Simulation summary

## CdPbP2 (I-42d)
PET-MAD-S 1.6+D3(BJ) (machine-learned potential) results
compression modulus: 59 GPa

## Cr<sub>2</sub>Fe (Fmmm)
MEAM (force field) results
compression modulus: 187 GPa

## Zr3TiFe2As3 (Amm2)
r2SCAN results
compression modulus: 141 GPa

## SrPdO<sub>3</sub> (Cmcm)
MACE-MPA-0 (machine-learned potential) results
compression modulus: 113 GPa